We ran r2SCAN on tetragonal TlInSeCl$_{6}$ (space group I-4) (same cell size and shape as TlInSeBr$_{6}$) and found that its mean distance to the nearest neighbour is 2.652 Å and its mean distance from the Cl site to its first shell of neighbours is 2.432 Å.